Within ωB97M-V//r2SCAN+rVV10, bis(ethylcyclopentadienyl)ruthenium adsorbed on a full inhibitor layer of methanesulfonic acid (bound by MeSO3H + OH* → CH3SO3* + H2O; 3.4 per nm²), less one molecule per cell, on amorphous SiO2 with 4.1 OH per nm² (1.45 nm² cell) (remark: not checked against measurements; one patch of a glass that a learned potential made; the slab has a lower form) is found to have a molecular ΔE_ads (negative for binding) of -0.97 eV.